Relaxed structures from a DFT study of Sb at the coincidence interface of Mo(110) with Ti-terminated TiN(111)

They can include metastable forms and reference structures, such as a clean host or a free molecule. Learned potentials proposed many of the starting structures, and made any amorphous part.

A periodic cell (Mo83N39SbTi52), relaxed in r2SCAN with the first 40 atoms held:
175
Lattice="7.2762 2.5725 0 -1.819 12.8626 0 1.4082 1.3979 23.1221" pbc="T T T"
N 3.259 3.461 18.85
N 6.189 3.461 18.849
N 0.016 13.747 18.849
N 1.681 6.017 18.855
N 4.643 6.024 18.851
N 7.595 6.029 18.851
N 3.031 8.578 18.867
N 5.992 8.583 18.862
N 7.358 11.148 18.868
N 1.496 11.155 18.86
N 4.421 11.15 18.865
N 2.935 13.741 18.851
N 5.852 13.734 18.855
Ti 1.846 2.611 20.042
Ti 4.768 2.605 20.049
Ti 3.209 5.189 20.025
Ti 6.176 5.189 20.032
Ti 1.546 7.737 20.031
Ti 4.521 7.745 20.024
Ti 7.502 7.755 20.022
Ti 2.92 10.304 20.05
Ti 5.861 10.306 20.041
Ti -0.001 10.304 20.053
Ti 1.472 12.885 20.053
Ti 4.369 12.88 20.054
Ti 5.852 15.462 20.052
Mo 3.229 3.897 22.427
Mo 5.931 3.897 22.409
Mo 2.426 6.517 22.389
Mo 5.132 6.501 22.402
Mo 7.82 6.482 22.423
Mo 1.534 9.121 22.399
Mo 4.26 9.118 22.399
Mo 6.982 9.105 22.392
Mo 0.562 11.66 22.371
Mo 3.323 11.675 22.378
Mo 6.073 11.687 22.39
Mo -0.437 14.193 22.389
Mo 2.311 14.204 22.375
Mo 5.072 14.217 22.37
Mo 0.946 1.238 1.489
Mo 0.048 3.818 1.523
Mo 2.768 3.815 1.512
Mo 5.492 3.815 1.504
Mo 1.885 6.391 1.509
Mo 4.606 6.391 1.518
Mo 0.973 8.969 1.469
Mo 3.706 8.968 1.48
Mo 6.434 8.966 1.489
Mo 0.043 11.538 1.467
Mo 2.777 11.543 1.462
Mo 5.514 11.544 1.468
Mo 1.857 14.101 1.484
Mo 4.586 14.107 1.469
Mo 1.862 2.529 3.72
Mo 4.588 2.529 3.713
Mo 0.95 5.099 3.715
Mo 3.683 5.103 3.726
Mo 6.412 5.097 3.72
Mo 0.044 7.677 3.713
Mo 2.769 7.676 3.711
Mo 5.5 7.675 3.718
Mo 1.865 10.25 3.698
Mo 4.595 10.249 3.7
Mo -0.863 10.25 3.69
Mo 0.95 12.821 3.699
Mo 3.683 12.819 3.699
Mo 5.497 15.392 3.708
Mo 0.951 1.242 5.946
Mo 1.857 6.385 5.941
Mo 4.585 6.382 5.943
Mo 0.942 8.963 5.927
Mo 3.674 8.959 5.924
Mo 6.408 8.96 5.936
Mo 0.041 11.528 5.942
Mo 2.76 11.537 5.928
Mo 5.491 11.533 5.929
Mo 1.859 14.106 5.943
Mo 4.588 14.106 5.937
Mo 0.031 3.822 5.963
Mo 2.764 3.815 5.955
Mo 5.498 3.814 5.952
Mo 2.723 7.645 8.127
Mo 0.011 7.674 8.143
Mo 1.862 10.246 8.15
Mo -0.876 10.255 8.133
Mo 4.577 10.259 8.119
Mo 3.684 12.838 8.146
Mo 1.86 2.523 8.188
Mo 4.591 2.531 8.18
Mo 0.94 5.091 8.18
Mo 3.666 5.078 8.174
Mo 6.413 5.087 8.178
Mo 5.465 7.665 8.17
Mo 0.943 12.834 8.154
Mo 5.501 15.402 8.172
Mo 2.729 11.622 10.347
Mo 0.998 1.267 10.406
Mo 2.748 3.811 10.409
Mo 5.519 3.814 10.407
Mo 1.786 6.346 10.384
Mo 4.57 6.293 10.366
Mo 7.283 6.366 10.397
Mo 0.762 8.95 10.38
Mo 6.402 8.92 10.371
Mo 5.436 11.534 10.389
Mo 0.064 11.577 10.354
Mo 1.927 14.146 10.393
Mo 4.658 14.144 10.376
Sb 3.576 8.913 10.473
Ti 1.809 2.596 12.728
Ti 4.705 2.592 12.733
Ti 0.36 5.174 12.738
Ti 3.279 5.177 12.728
Ti 6.191 5.168 12.73
Ti 1.423 12.88 12.74
Ti 5.788 15.448 12.731
Ti 1.709 7.739 12.768
Ti 4.704 7.731 12.76
Ti 0.061 10.297 12.753
Ti 3.028 10.336 12.792
Ti 6.048 10.326 12.781
Ti 4.373 12.873 12.755
N 3.259 1.735 13.934
N 1.784 4.325 13.921
N 4.703 4.318 13.925
N 7.619 4.313 13.93
N 0.247 6.9 13.923
N 3.19 6.903 13.916
N 6.135 6.9 13.918
N 1.591 9.466 13.931
N 4.562 9.479 13.905
N 0.015 12.023 13.934
N 2.955 12.031 13.941
N 5.907 12.035 13.938
N 4.364 14.595 13.936
Ti 3.228 3.46 15.129
Ti 6.154 3.454 15.129
Ti 1.713 6.044 15.137
Ti 4.649 6.039 15.13
Ti 7.577 6.039 15.132
Ti 0.157 8.613 15.145
Ti 3.107 8.616 15.141
Ti 6.039 8.616 15.131
Ti 1.522 11.173 15.136
Ti 4.475 11.17 15.142
Ti -0.016 13.745 15.129
Ti 2.915 13.74 15.13
Ti 5.856 13.739 15.133
N 1.796 2.598 16.388
N 4.723 2.597 16.39
N 3.204 5.169 16.384
N 6.141 5.169 16.385
N 1.64 7.742 16.392
N 4.589 7.741 16.385
N 7.536 7.743 16.384
N 0.071 10.313 16.403
N 3.015 10.312 16.399
N 5.965 10.313 16.396
N 1.48 12.885 16.398
N 4.412 12.884 16.4
N 5.83 15.459 16.394
Ti 3.125 6.874 17.643
Ti 6.077 6.88 17.643
Ti 1.566 9.438 17.649
Ti 4.505 9.437 17.649
Ti 7.451 9.44 17.645
Ti 1.751 4.309 17.651
Ti 4.695 4.314 17.653
Ti 7.633 4.315 17.656
Ti 0.049 12.021 17.655
Ti 2.977 12.016 17.653
Ti 5.906 12.014 17.654
Ti 1.471 14.602 17.657
Ti 4.399 14.599 17.656

A periodic cell (Mo83N39SbTi52), relaxed in r2SCAN with the first 40 atoms held:
175
Lattice="7.2762 2.5725 0 -1.819 12.8626 0 1.4082 1.3979 23.1221" pbc="T T T"
N 3.259 3.461 18.85
N 6.189 3.461 18.849
N 0.016 13.747 18.849
N 1.681 6.017 18.855
N 4.643 6.024 18.851
N 7.595 6.029 18.851
N 3.031 8.578 18.867
N 5.992 8.583 18.862
N 7.358 11.148 18.868
N 1.496 11.155 18.86
N 4.421 11.15 18.865
N 2.935 13.741 18.851
N 5.852 13.734 18.855
Ti 1.846 2.611 20.042
Ti 4.768 2.605 20.049
Ti 3.209 5.189 20.025
Ti 6.176 5.189 20.032
Ti 1.546 7.737 20.031
Ti 4.521 7.745 20.024
Ti 7.502 7.755 20.022
Ti 2.92 10.304 20.05
Ti 5.861 10.306 20.041
Ti -0.001 10.304 20.053
Ti 1.472 12.885 20.053
Ti 4.369 12.88 20.054
Ti 5.852 15.462 20.052
Mo 3.229 3.897 22.427
Mo 5.931 3.897 22.409
Mo 2.426 6.517 22.389
Mo 5.132 6.501 22.402
Mo 7.82 6.482 22.423
Mo 1.534 9.121 22.399
Mo 4.26 9.118 22.399
Mo 6.982 9.105 22.392
Mo 0.562 11.66 22.371
Mo 3.323 11.675 22.378
Mo 6.073 11.687 22.39
Mo -0.437 14.193 22.389
Mo 2.311 14.204 22.375
Mo 5.072 14.217 22.37
Mo 0.95 1.24 1.494
Mo 0.051 3.818 1.521
Mo 2.771 3.817 1.516
Mo 5.497 3.813 1.5
Mo 1.887 6.392 1.503
Mo 4.608 6.392 1.521
Mo 0.976 8.97 1.474
Mo 3.71 8.966 1.477
Mo 6.44 8.965 1.493
Mo 0.046 11.539 1.463
Mo 2.78 11.542 1.465
Mo 5.516 11.544 1.465
Mo 1.861 14.102 1.479
Mo 4.591 14.105 1.474
Mo 1.869 2.524 3.716
Mo 4.594 2.529 3.715
Mo 0.96 5.101 3.722
Mo 3.687 5.097 3.717
Mo 6.419 5.102 3.727
Mo 0.051 7.677 3.706
Mo 2.777 7.676 3.72
Mo 5.503 7.676 3.717
Mo -0.854 10.245 3.699
Mo 1.873 10.25 3.692
Mo 4.6 10.25 3.702
Mo 0.957 12.819 3.702
Mo 3.689 12.821 3.695
Mo 5.502 15.391 3.706
Mo 0.963 1.241 5.947
Mo 0.048 3.809 5.945
Mo 1.869 6.387 5.941
Mo 4.594 6.384 5.946
Mo 0.955 8.957 5.933
Mo 3.681 8.962 5.931
Mo 6.411 8.959 5.931
Mo 0.046 11.533 5.932
Mo 2.778 11.527 5.94
Mo 5.498 11.536 5.928
Mo 1.872 14.103 5.94
Mo 4.596 14.105 5.938
Mo 2.77 3.823 5.966
Mo 5.505 3.813 5.954
Mo 5.464 7.641 8.133
Mo 0.035 7.686 8.128
Mo -0.854 10.26 8.137
Mo 1.857 10.253 8.126
Mo 3.688 12.83 8.147
Mo 1.883 2.515 8.176
Mo 4.604 2.526 8.182
Mo 0.935 5.092 8.178
Mo 3.687 5.086 8.184
Mo 6.414 5.078 8.177
Mo 2.75 7.674 8.157
Mo 4.593 10.243 8.159
Mo 0.966 12.829 8.162
Mo 5.515 15.395 8.172
Mo 1.018 1.253 10.403
Mo 2.782 3.808 10.404
Mo 5.524 3.824 10.409
Mo 1.867 6.337 10.369
Mo 7.336 6.298 10.375
Mo 4.542 6.359 10.39
Mo 0.881 8.945 10.398
Mo 3.508 8.94 10.38
Mo 0.104 11.568 10.359
Mo 2.765 11.564 10.355
Mo 5.428 11.6 10.379
Mo 1.943 14.138 10.396
Mo 4.672 14.153 10.377
Sb 6.324 8.898 10.477
Ti 1.814 2.594 12.729
Ti 4.706 2.593 12.728
Ti 0.365 5.171 12.74
Ti 3.283 5.175 12.733
Ti 6.188 5.176 12.726
Ti 1.425 12.873 12.737
Ti 4.358 12.876 12.748
Ti 5.786 15.451 12.735
Ti 4.66 7.744 12.766
Ti 1.729 7.76 12.771
Ti 0.051 10.301 12.765
Ti 3.032 10.305 12.758
Ti 6 10.348 12.799
N 3.259 1.737 13.932
N 1.782 4.326 13.92
N 4.702 4.321 13.923
N 7.619 4.315 13.928
N 0.239 6.911 13.909
N 3.19 6.902 13.92
N 6.126 6.904 13.917
N 1.583 9.469 13.932
N 4.549 9.473 13.926
N 0.012 12.023 13.936
N 2.949 12.027 13.934
N 5.899 12.037 13.945
N 4.359 14.595 13.936
Ti 3.228 3.463 15.13
Ti 6.152 3.458 15.127
Ti 1.703 6.046 15.127
Ti 4.643 6.043 15.135
Ti 7.577 6.039 15.126
Ti 0.147 8.606 15.148
Ti 3.1 8.618 15.141
Ti 6.047 8.619 15.14
Ti 1.52 11.169 15.137
Ti 4.465 11.177 15.141
Ti -0.017 13.743 15.128
Ti 2.912 13.744 15.129
Ti 5.849 13.742 15.134
N 1.794 2.598 16.386
N 4.722 2.599 16.391
N 3.201 5.171 16.383
N 6.14 5.171 16.382
N 1.636 7.741 16.393
N 4.587 7.742 16.388
N 7.534 7.743 16.382
N 0.07 10.313 16.402
N 3.01 10.314 16.403
N 5.959 10.313 16.398
N 1.479 12.886 16.397
N 4.408 12.886 16.401
N 5.828 15.46 16.393
Ti 1.749 4.312 17.646
Ti 3.124 6.874 17.643
Ti 6.076 6.879 17.645
Ti 4.504 9.438 17.648
Ti 7.449 9.44 17.647
Ti 4.695 4.312 17.654
Ti 7.633 4.315 17.656
Ti 1.563 9.44 17.653
Ti 0.048 12.022 17.654
Ti 2.975 12.017 17.654
Ti 5.906 12.012 17.652
Ti 1.47 14.603 17.656
Ti 4.398 14.598 17.656

A periodic cell (Mo83N39SbTi52), relaxed in r2SCAN with the first 40 atoms held:
175
Lattice="7.2762 2.5725 0 -1.819 12.8626 0 1.4082 1.3979 23.1221" pbc="T T T"
N 3.259 3.461 18.85
N 6.189 3.461 18.849
N 0.016 13.747 18.849
N 1.681 6.017 18.855
N 4.643 6.024 18.851
N 7.595 6.029 18.851
N 3.031 8.578 18.867
N 5.992 8.583 18.862
N 7.358 11.148 18.868
N 1.496 11.155 18.86
N 4.421 11.15 18.865
N 2.935 13.741 18.851
N 5.852 13.734 18.855
Ti 1.846 2.611 20.042
Ti 4.768 2.605 20.049
Ti 3.209 5.189 20.025
Ti 6.176 5.189 20.032
Ti 1.546 7.737 20.031
Ti 4.521 7.745 20.024
Ti 7.502 7.755 20.022
Ti 2.92 10.304 20.05
Ti 5.861 10.306 20.041
Ti -0.001 10.304 20.053
Ti 1.472 12.885 20.053
Ti 4.369 12.88 20.054
Ti 5.852 15.462 20.052
Mo 3.229 3.897 22.427
Mo 5.931 3.897 22.409
Mo 2.426 6.517 22.389
Mo 5.132 6.501 22.402
Mo 7.82 6.482 22.423
Mo 1.534 9.121 22.399
Mo 4.26 9.118 22.399
Mo 6.982 9.105 22.392
Mo 0.562 11.66 22.371
Mo 3.323 11.675 22.378
Mo 6.073 11.687 22.39
Mo -0.437 14.193 22.389
Mo 2.311 14.204 22.375
Mo 5.072 14.217 22.37
Mo 0.949 1.241 1.494
Mo 0.051 3.82 1.52
Mo 2.771 3.82 1.516
Mo 5.496 3.816 1.5
Mo 1.89 6.393 1.505
Mo 4.61 6.393 1.519
Mo 0.975 8.973 1.472
Mo 3.707 8.971 1.476
Mo 6.44 8.967 1.493
Mo 0.046 11.541 1.464
Mo 2.781 11.546 1.465
Mo 5.518 11.546 1.464
Mo 1.859 14.105 1.479
Mo 4.59 14.109 1.473
Mo 1.87 2.533 3.719
Mo 4.595 2.533 3.714
Mo 0.958 5.109 3.722
Mo 3.689 5.103 3.721
Mo 6.419 5.106 3.723
Mo 0.05 7.68 3.705
Mo 2.779 7.679 3.712
Mo 5.503 7.678 3.71
Mo -0.859 10.254 3.696
Mo 1.873 10.254 3.696
Mo 4.601 10.253 3.707
Mo 0.956 12.823 3.703
Mo 3.688 12.827 3.691
Mo 5.502 15.398 3.706
Mo 0.957 1.25 5.949
Mo 1.868 6.389 5.94
Mo 0.956 8.967 5.918
Mo 3.689 8.966 5.93
Mo 6.415 8.965 5.935
Mo 0.043 11.544 5.931
Mo 2.772 11.542 5.926
Mo 5.497 11.543 5.924
Mo 1.871 14.111 5.943
Mo 4.602 14.107 5.947
Mo 0.043 3.822 5.952
Mo 2.776 3.821 5.953
Mo 5.504 3.821 5.951
Mo 4.589 6.4 5.959
Mo 0.013 7.658 8.117
Mo -0.845 10.258 8.148
Mo 1.875 10.273 8.112
Mo 4.583 10.252 8.131
Mo 1.869 2.535 8.184
Mo 4.601 2.543 8.182
Mo 0.943 5.088 8.17
Mo 3.689 5.094 8.175
Mo 6.413 5.099 8.189
Mo 2.747 7.674 8.158
Mo 5.495 7.675 8.167
Mo 3.686 12.836 8.15
Mo 0.966 12.851 8.154
Mo 5.499 15.413 8.163
Mo 0.059 11.642 10.336
Mo 1.004 1.277 10.404
Mo 2.762 3.806 10.405
Mo 5.522 3.829 10.411
Mo 1.844 6.296 10.359
Mo 4.549 6.358 10.385
Mo 7.276 6.372 10.4
Mo 3.722 8.946 10.377
Mo 6.354 8.93 10.39
Mo 5.366 11.547 10.366
Mo 2.773 11.57 10.366
Mo 1.938 14.146 10.395
Mo 4.653 14.154 10.375
Sb 0.9 8.957 10.458
Ti 1.809 2.597 12.733
Ti 4.706 2.591 12.729
Ti 0.349 5.175 12.737
Ti 3.28 5.171 12.732
Ti 6.186 5.174 12.729
Ti 4.683 7.744 12.747
Ti 1.432 12.877 12.74
Ti 4.37 12.871 12.749
Ti 5.782 15.457 12.733
Ti 1.726 7.714 12.786
Ti 0.036 10.322 12.773
Ti 3.059 10.317 12.778
Ti 6.001 10.297 12.779
N 3.26 1.735 13.933
N 1.78 4.323 13.921
N 4.7 4.319 13.926
N 7.616 4.313 13.93
N 0.232 6.898 13.922
N 3.189 6.901 13.918
N 6.128 6.9 13.92
N 1.589 9.47 13.906
N 4.552 9.466 13.934
N 0.014 12.024 13.935
N 2.955 12.028 13.939
N 5.902 12.03 13.936
N 4.362 14.595 13.935
Ti 3.226 3.458 15.13
Ti 6.15 3.459 15.13
Ti 1.707 6.038 15.136
Ti 4.64 6.042 15.134
Ti 7.575 6.035 15.131
Ti 0.151 8.609 15.14
Ti 3.088 8.612 15.137
Ti 6.048 8.615 15.142
Ti 1.521 11.161 15.131
Ti 4.478 11.18 15.144
Ti -0.017 13.742 15.128
Ti 2.916 13.739 15.13
Ti 5.852 13.743 15.132
N 1.794 2.597 16.387
N 4.722 2.596 16.39
N 3.202 5.167 16.386
N 6.138 5.17 16.385
N 1.635 7.74 16.391
N 4.585 7.742 16.387
N 7.533 7.739 16.387
N 0.071 10.311 16.399
N 3.014 10.313 16.398
N 5.963 10.313 16.398
N 1.48 12.883 16.396
N 4.41 12.885 16.402
N 5.828 15.459 16.394
Ti 1.749 4.311 17.649
Ti 3.124 6.874 17.643
Ti 6.076 6.877 17.646
Ti 4.503 9.436 17.648
Ti 7.45 9.441 17.647
Ti 4.695 4.313 17.653
Ti 7.633 4.313 17.656
Ti 1.564 9.438 17.651
Ti 0.05 12.021 17.653
Ti 2.975 12.017 17.655
Ti 5.906 12.012 17.652
Ti 1.47 14.604 17.657
Ti 4.399 14.598 17.656

A periodic cell (Mo83N39SbTi52), relaxed in r2SCAN with the first 40 atoms held:
175
Lattice="7.2762 2.5725 0 -1.819 12.8626 0 1.4082 1.3979 23.1221" pbc="T T T"
N 3.259 3.461 18.85
N 6.189 3.461 18.849
N 0.016 13.747 18.849
N 1.681 6.017 18.855
N 4.643 6.024 18.851
N 7.595 6.029 18.851
N 3.031 8.578 18.867
N 5.992 8.583 18.862
N 7.358 11.148 18.868
N 1.496 11.155 18.86
N 4.421 11.15 18.865
N 2.935 13.741 18.851
N 5.852 13.734 18.855
Ti 1.846 2.611 20.042
Ti 4.768 2.605 20.049
Ti 3.209 5.189 20.025
Ti 6.176 5.189 20.032
Ti 1.546 7.737 20.031
Ti 4.521 7.745 20.024
Ti 7.502 7.755 20.022
Ti 2.92 10.304 20.05
Ti 5.861 10.306 20.041
Ti -0.001 10.304 20.053
Ti 1.472 12.885 20.053
Ti 4.369 12.88 20.054
Ti 5.852 15.462 20.052
Mo 3.229 3.897 22.427
Mo 5.931 3.897 22.409
Mo 2.426 6.517 22.389
Mo 5.132 6.501 22.402
Mo 7.82 6.482 22.423
Mo 1.534 9.121 22.399
Mo 4.26 9.118 22.399
Mo 6.982 9.105 22.392
Mo 0.562 11.66 22.371
Mo 3.323 11.675 22.378
Mo 6.073 11.687 22.39
Mo -0.437 14.193 22.389
Mo 2.311 14.204 22.375
Mo 5.072 14.217 22.37
Mo 0.958 1.247 1.49
Mo 0.062 3.826 1.524
Mo 2.78 3.824 1.511
Mo 5.506 3.82 1.504
Mo 1.901 6.398 1.507
Mo 4.621 6.397 1.516
Mo 0.984 8.978 1.468
Mo 3.719 8.975 1.481
Mo 6.45 8.972 1.489
Mo 0.056 11.546 1.467
Mo 2.792 11.549 1.461
Mo 5.526 11.551 1.467
Mo 1.869 14.109 1.484
Mo 4.6 14.114 1.471
Mo 1.89 2.539 3.72
Mo 4.613 2.543 3.712
Mo 0.977 5.113 3.718
Mo 3.709 5.114 3.724
Mo 6.438 5.112 3.722
Mo 0.071 7.687 3.705
Mo 2.794 7.686 3.704
Mo 5.522 7.691 3.718
Mo -0.838 10.261 3.694
Mo 1.892 10.26 3.703
Mo 4.62 10.26 3.699
Mo 0.975 12.835 3.696
Mo 3.705 12.834 3.698
Mo 5.521 15.402 3.712
Mo 4.62 6.404 5.947
Mo 0.986 8.977 5.924
Mo 3.714 8.978 5.932
Mo 6.446 8.973 5.935
Mo 0.077 11.555 5.93
Mo 2.798 11.555 5.925
Mo 5.532 11.553 5.917
Mo 4.623 14.129 5.934
Mo 0.988 1.26 5.951
Mo 0.074 3.832 5.951
Mo 2.8 3.832 5.952
Mo 5.528 3.833 5.954
Mo 1.889 6.41 5.954
Mo 1.904 14.116 5.956
Mo 2.799 7.687 8.145
Mo 4.611 10.247 8.107
Mo -0.8 10.3 8.11
Mo 1.908 10.265 8.136
Mo 1.901 2.549 8.188
Mo 4.623 2.558 8.174
Mo 0.986 5.107 8.169
Mo 3.709 5.11 8.186
Mo 6.443 5.116 8.185
Mo 0.058 7.69 8.151
Mo 5.52 7.677 8.162
Mo 3.743 12.846 8.159
Mo 0.995 12.852 8.167
Mo 5.548 15.435 8.166
Mo 2.776 11.585 10.346
Mo 1.037 1.279 10.407
Mo 2.787 3.819 10.408
Mo 5.545 3.842 10.406
Mo 1.857 6.366 10.378
Mo 4.564 6.369 10.388
Mo 7.31 6.372 10.396
Mo 6.431 8.887 10.369
Mo 1.079 8.982 10.374
Mo 3.686 8.965 10.399
Mo 0.149 11.595 10.366
Sb 5.565 11.593 10.437
Mo 1.959 14.15 10.396
Mo 4.668 14.228 10.358
Ti 1.81 2.597 12.729
Ti 4.702 2.6 12.731
Ti 0.345 5.173 12.739
Ti 3.272 5.179 12.732
Ti 6.186 5.175 12.731
Ti 1.421 12.88 12.741
Ti 4.334 12.882 12.74
Ti 5.788 15.453 12.729
Ti 1.693 7.742 12.758
Ti 4.663 7.744 12.754
Ti 0.049 10.312 12.772
Ti 2.994 10.285 12.784
Ti 5.994 10.27 12.795
N 3.255 1.738 13.935
N 1.774 4.327 13.92
N 4.696 4.32 13.924
N 7.616 4.313 13.928
N 0.217 6.897 13.923
N 3.174 6.901 13.919
N 6.119 6.901 13.917
N 1.564 9.458 13.944
N 4.527 9.461 13.934
N 0.009 12.022 13.939
N 2.94 12.022 13.936
N 5.886 12.029 13.913
N 4.355 14.594 13.929
Ti 3.221 3.464 15.13
Ti 6.147 3.458 15.129
Ti 1.696 6.043 15.134
Ti 4.639 6.037 15.133
Ti 7.569 6.035 15.13
Ti 0.129 8.604 15.143
Ti 3.087 8.608 15.145
Ti 6.029 8.607 15.143
Ti 1.514 11.173 15.142
Ti 4.461 11.176 15.136
Ti -0.023 13.742 15.13
Ti 2.908 13.741 15.128
Ti 5.842 13.73 15.123
N 1.791 2.597 16.386
N 4.719 2.597 16.389
N 3.195 5.169 16.384
N 6.136 5.168 16.385
N 1.626 7.74 16.393
N 4.578 7.739 16.392
N 7.529 7.739 16.386
N 0.063 10.311 16.399
N 3.007 10.312 16.402
N 5.952 10.311 16.397
N 1.476 12.885 16.398
N 4.405 12.883 16.398
N 5.825 15.456 16.392
Ti 1.748 4.31 17.65
Ti 3.121 6.872 17.644
Ti 6.074 6.877 17.645
Ti 7.446 9.44 17.646
Ti 4.693 4.313 17.653
Ti 7.631 4.316 17.656
Ti 1.56 9.436 17.652
Ti 4.501 9.438 17.651
Ti 0.046 12.02 17.655
Ti 2.973 12.016 17.654
Ti 5.902 12.013 17.652
Ti 1.469 14.602 17.656
Ti 4.398 14.598 17.653

A periodic cell (Mo83N39SbTi52), relaxed in r2SCAN with the first 40 atoms held:
175
Lattice="7.2762 2.5725 0 -1.819 12.8626 0 1.4082 1.3979 23.1221" pbc="T T T"
N 3.259 3.461 18.85
N 6.189 3.461 18.849
N 0.016 13.747 18.849
N 1.681 6.017 18.855
N 4.643 6.024 18.851
N 7.595 6.029 18.851
N 3.031 8.578 18.867
N 5.992 8.583 18.862
N 7.358 11.148 18.868
N 1.496 11.155 18.86
N 4.421 11.15 18.865
N 2.935 13.741 18.851
N 5.852 13.734 18.855
Ti 1.846 2.611 20.042
Ti 4.768 2.605 20.049
Ti 3.209 5.189 20.025
Ti 6.176 5.189 20.032
Ti 1.546 7.737 20.031
Ti 4.521 7.745 20.024
Ti 7.502 7.755 20.022
Ti 2.92 10.304 20.05
Ti 5.861 10.306 20.041
Ti -0.001 10.304 20.053
Ti 1.472 12.885 20.053
Ti 4.369 12.88 20.054
Ti 5.852 15.462 20.052
Mo 3.229 3.897 22.427
Mo 5.931 3.897 22.409
Mo 2.426 6.517 22.389
Mo 5.132 6.501 22.402
Mo 7.82 6.482 22.423
Mo 1.534 9.121 22.399
Mo 4.26 9.118 22.399
Mo 6.982 9.105 22.392
Mo 0.562 11.66 22.371
Mo 3.323 11.675 22.378
Mo 6.073 11.687 22.39
Mo -0.437 14.193 22.389
Mo 2.311 14.204 22.375
Mo 5.072 14.217 22.37
Mo 0.957 1.239 1.489
Mo 0.056 3.82 1.524
Mo 2.776 3.817 1.513
Mo 5.503 3.816 1.504
Mo 1.896 6.393 1.508
Mo 4.613 6.393 1.516
Mo 0.981 8.971 1.469
Mo 3.715 8.968 1.482
Mo 6.447 8.964 1.489
Mo 0.052 11.538 1.469
Mo 2.786 11.544 1.461
Mo 5.521 11.544 1.468
Mo 1.867 14.105 1.484
Mo 4.597 14.107 1.469
Mo 1.88 2.531 3.723
Mo 4.606 2.526 3.71
Mo 0.969 5.103 3.721
Mo 3.701 5.101 3.724
Mo 6.428 5.097 3.716
Mo 0.062 7.679 3.706
Mo 2.788 7.678 3.711
Mo 5.516 7.678 3.725
Mo -0.844 10.249 3.693
Mo 1.886 10.247 3.7
Mo 4.612 10.253 3.695
Mo 0.967 12.82 3.7
Mo 3.7 12.82 3.697
Mo 5.512 15.393 3.709
Mo 0.977 1.243 5.949
Mo 0.063 3.813 5.95
Mo 2.794 3.81 5.946
Mo 1.878 6.388 5.936
Mo 4.615 6.388 5.944
Mo 0.968 8.964 5.929
Mo 3.701 8.958 5.936
Mo 6.425 8.964 5.936
Mo 0.062 11.535 5.933
Mo 2.789 11.535 5.928
Mo 5.523 11.528 5.94
Mo 1.891 14.106 5.942
Mo 4.617 14.106 5.934
Mo 5.518 3.825 5.965
Mo 0.94 5.069 8.136
Mo 2.785 7.688 8.134
Mo -0.838 10.257 8.139
Mo 1.888 10.258 8.13
Mo 4.599 10.255 8.127
Mo 1.893 2.511 8.177
Mo 4.636 2.519 8.171
Mo 3.693 5.093 8.184
Mo 6.443 5.086 8.184
Mo 0.059 7.673 8.171
Mo 5.503 7.675 8.167
Mo 0.989 12.825 8.162
Mo 3.717 12.828 8.154
Mo 5.536 15.393 8.174
Mo 1.03 1.266 10.406
Mo 2.842 3.735 10.383
Mo 5.57 3.822 10.407
Mo 4.632 6.336 10.371
Mo 7.317 6.379 10.399
Mo 3.625 8.932 10.393
Mo 6.271 8.936 10.377
Mo 0.88 9.012 10.398
Mo 5.477 11.543 10.375
Mo 0.133 11.584 10.361
Mo 2.821 11.56 10.355
Mo 1.972 14.127 10.393
Mo 4.7 14.144 10.381
Sb 1.817 6.321 10.478
Ti 1.812 2.602 12.726
Ti 4.71 2.591 12.729
Ti 3.282 5.179 12.728
Ti 6.191 5.173 12.731
Ti 1.421 12.876 12.738
Ti 4.356 12.871 12.746
Ti 5.787 15.452 12.728
Ti 0.316 5.173 12.77
Ti 1.683 7.788 12.798
Ti 4.673 7.76 12.759
Ti 0.032 10.302 12.756
Ti 3.018 10.307 12.765
Ti 5.996 10.316 12.767
N 3.258 1.739 13.93
N 1.775 4.33 13.92
N 4.698 4.324 13.921
N 7.617 4.317 13.926
N 0.223 6.908 13.922
N 3.18 6.913 13.911
N 6.12 6.902 13.922
N 1.571 9.472 13.942
N 4.536 9.473 13.926
N 0.007 12.023 13.936
N 2.943 12.025 13.935
N 5.889 12.034 13.936
N 4.358 14.597 13.933
Ti 3.224 3.464 15.124
Ti 6.152 3.459 15.128
Ti 1.705 6.049 15.139
Ti 4.638 6.046 15.125
Ti 7.57 6.04 15.134
Ti 0.133 8.608 15.144
Ti 3.092 8.615 15.148
Ti 6.039 8.621 15.139
Ti 1.511 11.172 15.137
Ti 4.461 11.174 15.142
Ti -0.02 13.746 15.126
Ti 2.909 13.742 15.128
Ti 5.844 13.745 15.132
N 1.793 2.6 16.384
N 4.719 2.599 16.388
N 3.198 5.172 16.381
N 6.135 5.172 16.383
N 1.629 7.742 16.395
N 4.582 7.742 16.39
N 7.531 7.743 16.386
N 0.064 10.314 16.402
N 3.007 10.314 16.402
N 5.953 10.315 16.402
N 1.476 12.887 16.396
N 4.406 12.886 16.399
N 5.826 15.461 16.393
Ti 1.748 4.311 17.649
Ti 4.692 4.315 17.649
Ti 3.121 6.873 17.646
Ti 6.074 6.88 17.645
Ti 7.448 9.442 17.646
Ti 7.632 4.314 17.656
Ti 1.563 9.438 17.651
Ti 4.501 9.439 17.651
Ti 0.047 12.022 17.655
Ti 2.973 12.017 17.653
Ti 5.903 12.015 17.654
Ti 1.47 14.603 17.656
Ti 4.397 14.599 17.655
